DFT-PBEsol run on zinc-blende InP in F-43m, +2.4% uniaxial strain along [001], other dimensions held finished: lowest optical phonon frequency at Γ (imaginary shown as negative) = 286.1 cm^-1
DFT-PBEsol run on Mg2WB6 in P6/mmm, No. 191, biaxially strained by +2% in the (0001) plane finished: average volume per atom = 9.5 Å3/atom
PBE+D3(BJ) run on NbMoS3Se in P3m1 finished: calculated density = 5.447 g/cm3, average nearest-neighbor distance = 2.453 angstrom, lattice parameter along the a axis = 3.257 angstrom, c-axis length = 12.08 angstrom, average of the 6 shortest interatomic distances from the Mo site = 2.471 angstrom
MACE-MPA-0 (machine-learned potential) run on Mo2SSe2Te in P-3m1, No. 164 (remark: doubtful: it includes the strain energy of another functional's geometry) finished: E_form = -0.56 eV atom⁻¹
DFT-PBE run on Cs2Li2SiO4 in P-1, No. 2, biaxially strained by -3.6% in the (100) plane finished: E_strained − E_unstrained = 11.27 meV atom⁻¹, ⟨σ_∥⟩ (tension positive) = -2.963 GPa
HSE06@PBE run on Sb3GaSe4Te2, sheet (remark: doubtful: the k-points may have missed a band edge, or a crossing of bands) finished: computed electronic band gap = 0.87 eV
PBE+U run on V3NiP4O16 in Pm, No. 6 finished: average volume per atom = 11.8 Å3/atom
DFT (LDA) run on Fe3Ni3Se8 in C2/m, No. 12 finished: E_form = -0.34 eV atom⁻¹